Computed values

Q: What does DFT (r2SCAN) give for a chlorine interstitial in α-quartz GeO2 in P3121 (at the lowest point of the migration energy curve) (remark: not checked against measurements)?
A: The trace of the relaxation volume tensor for q = +1, E_F at the VBM is 18.3 Å³ and the Ω_rel for q = +1 with E_F at the conduction-band minimum is 25.0 Å³.

Task: estimate the DFT (r2SCAN) result for Sn on Si's site next to interstitial Na in alpha-quartz SiO2 in P3221 (charge +1).
Answer: Bader effective charge of an individual O atom at a distance of 3.0 Å from the defect center -1.64 e, Bader effective charge of an individual Si atom at a distance of 3.3 Å from the defect center 3.25 e, Bader effective charge of an individual Si atom at a distance of 3.4 Å from the defect center 3.25 e, Bader effective charge of an individual O atom at a distance of 3.4 Å from the defect center -1.64 e, Bader effective charge of an individual O atom at a distance of 3.6 Å from the defect center -1.42 e and Bader effective charge of an individual O atom at a distance of 4.0 Å from the defect center -1.64 e

Task: estimate the ωB97X-D3(BJ) result for the transition state of the gas-phase protolysis Ru(CH2CHCH2)2(cod) + HI → Ru(CH2CHCH2)(cod)I + CH3CHCH2 (singlet path, step 1 of 2; cod: 1,5-cyclooctadiene).
Answer: d(H–C) for the bond formed by the reaction 1.48 Å and Mayer bond order (MBO) of the H–C bond created during the reaction 0.31

Q: What does LAK on r2SCAN geometries give for a Ga atom (bonded to 5 O; 3.44 Å from the defect) at an O vacancy holding one H (charge -1; as H on metal; the missing O was bonded to 1 In, 2 Ga and 1 Zn; nearest metals Ga at 1.5 Å, Zn at 1.7 Å, In at 2.4 Å, Ga at 2.5 Å and Ga at 2.9 Å) in amorphous InGaZnO4 (remark: such values missed their lab check; a learned potential made the glass; it may ionize in a larger cell; metals trap two of the electrons, and in HSE06 such forms are almost never as stable as charge +1; the sign means little, as η is near 1)?
A: The ⁷¹Ga C_Q is -14.7 MHz.

Task: estimate the LAK on r2SCAN geometries result for an In atom (bonded to 5 O; 3.63 Å from the defect) at interstitial H (charge +1; as a hydroxyl; nearest metals Ga at 2.3 Å, In at 2.8 Å, Ga at 3.0 Å, Zn at 3.1 Å and Ga at 3.2 Å) in amorphous In-Ga-Zn oxide (In:Ga:Zn = 1:4:1) (remark: such values missed their lab check, which had only other elements; a learned potential made the glass; includes a lasting rearrangement of the glass).
Answer: indium-115 quadrupolar coupling C_Q -101 MHz

Q: What does r2SCAN+rVV10 give for RuO4 on an initially clean (110) surface of GaAs (molecularly adsorbed at 0.74 per nm²) (remark: partly dissociated, with a bond stretched by over 18%; a bond of the surface opens)?
A: The closest bonding distance of adsorbate Ru to surface As is 2.60 Å, the closest bonding distance of adsorbate O to surface Ga is 1.89 Å, the closest bonding distance of adsorbate O to surface As is 1.88 Å and the largest Ru-O bond length change upon adsorption is 0.330 Å.

Q: What does r2SCAN molecular dynamics give for a recoiling B atom in BN in F-43m (bonded to 4 N, 184-atom cell at 0 K, kicked along [1 1 0.17], 28° from pointing at a bonded neighbour, on a line that passes 0.3 Å from the B atom 2.5 Å ahead)?
A: The maximum displacement of the primary knock-on atom after a recoil of 42.8 eV is 3.43 Å, the maximum displacement of the primary knock-on atom after a recoil of 46.9 eV is 3.50 Å and the maximum displacement of the primary knock-on atom after a recoil of 51.4 eV is 3.56 Å.

Q: What does r2SCAN+rVV10 give for an isolated Pb adatom on H-covered Ru(0001) (1 ML H, fcc sites)?
A: The closest H separation at the energetically most favourable adsorption site is 2.25 Å, the h_ad at the global-minimum site (zero at the clean surface's outermost atom) is 1.51 Å, the Bader charge at the most stable site is 0.65 e and the magnitude of the Hirshfeld atomic spin population N↑ − N↓ of the adatom at the minimum-energy site is 0.00 μ_B.

Task: estimate the RPBE + harmonic transition-state theory on rescaled rev-vdW-DF2 geometries and vibrations result for indiffusion of atomic oxygen at the aluminum/ruthenium-terminated RuAl(110) surface (adsorbed oxygen at 5.3 atoms per nm² (4 per cell), only the most loosely bound atom leaving the adlayer, from its most favorable surface site to its most favorable site at most 2.15 Å below the surface) (remark: not checked against measurements).
Answer: log₁₀ k (T = 200 °C, k in s⁻¹) -5.3, log₁₀ k (T = 300 °C, k in s⁻¹) -2.0 and log₁₀ k (T = 400 °C, k in s⁻¹) 0.3

Task: estimate the RPBE//rev-vdW-DF2 result for Al(CH3)3(ads) on O-precovered Mo(110) with an O areal density of 6.2 × 10^14 cm⁻² (cell cross-section 1.12 nm^2) (remark: the same calculation in rev-vdW-DF2 missed its lab check on clean surfaces; an adsorbed state may be short-lived).
Answer: E_ad (negative = bound) 0.09 eV and ΔΔE_ads vs. clean surface (positive = weaker binding) 0.66 eV

Q: What does rev-vdW-DF2 give for *HCOOH → *COOH + *H on CH2CHCH2*-precovered Ir(211), 1.8 CH2CHCH2* nm⁻² (cell cross-section 1.09 nm^2) (remark: this method missed its lab check on clean surfaces' barriers; any barrier to entering the layer is left out)?
A: The TS energy vs. gas-phase reactant is -0.93 eV.

Task: estimate the HISS result for titanium-site cobalt in anatase TiO2 in I41/amd (spin-polarized, total moment 3 μB at charge state +2 and 2 μB at charge state +1, not the lowest-energy structure but a metastable one at charge state +1) (remark: the same atoms are lower as another defect; the spin is unsure; the host itself traps this carrier about as well; this method missed its lab check).
Answer: (2+/+) level relative to the valence band maximum 1.17 eV and (2+/+) level's depth below the conduction band minimum 3.29 eV

Q: What does DFT (r2SCAN) give for a Zn atom (bonded to 4 O at 1.98 to 2.03 Å) in amorphous In-Zn oxide (In:Zn = 1:1) (defect-free, quenched sample 5) (remark: such values missed their lab check; a learned potential made the glass)?
A: The ⁶⁷Zn C_Q is 19.0 MHz and the quadrupole asymmetry parameter η is 0.14.

Task: estimate the HSE06 ΔSCF on r2SCAN+rVV10 geometries result for a C atom (bonded to 3 H and Si; one of 2 alike) of intact adsorbed SiMe2(NMe2)2 on fluorinated monoclinic HfO2(001), with 7.6 bridging F per nm² (coverage 0.95 per nm²) (remark: its lab check passed, but had no case like this; one of several forms of this termination; the surface is metastable, as it has a lower form).
Answer: E_B(C 1s) (adsorbate-free surface E_vac = 0, calibrated to one experimental line) 289.97 eV

Task: estimate the rev-vdW-DF2 on r2SCAN+rVV10 geometries result for the reaction Si-H + CH3OH → Si-OCH3 + H2 of one molecule with one Si-H bond in amorphous Si:H at 10 at.% H concentration (cell composition H12Si108) (at the bond site of the lowest-energy saddle point identified) (remark: barely checked against measurements; a learned potential made the glass; probably about 0.2 eV too low, to judge by coupled cluster on molecules).
Answer: barrier height from the molecule's lowest-energy configuration adjacent to the bond 1.26 eV

Q: What does ωB97M-V/C-PCM//B3LYP-D4 give for aqueous etching of the Si-P bond in a SiF3-PH2 cluster modelling P-doped silicon by anionic OH⁻ (3 additional explicit water molecules, 1 M etchant, associative mechanism) (remark: this method missed its lab check; no saddle was found, so a constrained structure stands in for it)?
A: The free energy of TS1 (Si–O formation with H transfer) relative to the isolated reactants at 25 °C is 40.3 kJ/mol.